DFT results

With RPBE//rev-vdW-DF2, we obtain for H2 on the (321) surface of molybdenum precovered with 7.2 chlorine atoms per nm² (supercell area of 1.11 nm²) (remark: the same calculation in rev-vdW-DF2 missed its lab check on clean surfaces; it may split as it lands) a change in adsorbate binding energy from the clean surface (positive = weakened, negative = strengthened) of 0.22 eV.